We ran a mean-field microkinetic model on r2SCAN+rVV10//rev-vdW-DF2 (worse than guessing on published processes) on thermal ALD of NiSi on Ni/Si-terminated NiSi(111) using NiCl2(tmeda) followed by SiH2Cl2 (doses: 10 Pa for 2 s then 100 Pa for 10 s, with 5 s purges, tmeda: tetramethylethylenediamine) (remark: this model missed its lab check; growth from the precursor alone may be false; the model has no sink for the precursor's carbon, so any that stays limits growth; some by-products' volatility is assumed; the precursor may be bound too weakly, as this method favours another spin; self-limited growth, off the film's composition; the amount may depend on the film's assumed reach) and found that its net growth per cycle of nickel at a deposition temperature of 400 °C is 5.5 atoms/nm² and its net growth per cycle of silicon at a deposition temperature of 400 °C is 3.6 atoms/nm².

When thermal ALD of Ni2Si on Ni-terminated δ-Ni2Si(100) (axes b < a < c) from Ni(CO)4, then SiH2Cl2 (doses: 10 Pa for 2 s then 100 Pa for 10 s, with 5 s purges) is calculated with a mean-field microkinetic model on optB88-vdW//rev-vdW-DF2 (worse than guessing on published processes) (remark: this model missed its lab check; growth from the precursor alone may be false; the model has no sink for the precursor's carbon, so any that stays limits growth; some by-products' volatility is assumed; unlimited, CVD-like growth from an endless supply of gas, off the film's composition, with solid C favoured), the net growth per cycle of nickel at a deposition temperature of 100 °C is 6400 atoms/nm², the net growth per cycle of silicon at a deposition temperature of 100 °C is 6400 atoms/nm², the net growth per cycle of nickel at a deposition temperature of 200 °C is 150000 atoms/nm², the net growth per cycle of silicon at a deposition temperature of 200 °C is 150000 atoms/nm², the net growth per cycle of nickel at a deposition temperature of 300 °C is 170000 atoms/nm² and the net growth per cycle of silicon at a deposition temperature of 300 °C is 170000 atoms/nm².

When the NiSi2 film grown by thermal ALD from successive Ni(PF3)4, SiH4 and H2 exposures, in that order, on Si-terminated NiSi2(111) (doses: 10 Pa for 2 s then 100 Pa for 10 s then 100 Pa for 10 s, with 5 s purges) is calculated with a mean-field microkinetic model on optB88-vdW//rev-vdW-DF2 (worse than guessing on published processes) (remark: this model missed its lab check; no growth of NiSi2; that may be false, as this functional puts deposition too far uphill; not yet steady), the net growth per cycle of nickel at a deposition temperature of 200 °C is 0.00 atoms/nm², the net growth per cycle of silicon at a deposition temperature of 200 °C is 0.0091 atoms/nm², the net growth per cycle of nickel at a deposition temperature of 300 °C is 0.00 atoms/nm² and the net growth per cycle of silicon at a deposition temperature of 300 °C is 0.00 atoms/nm².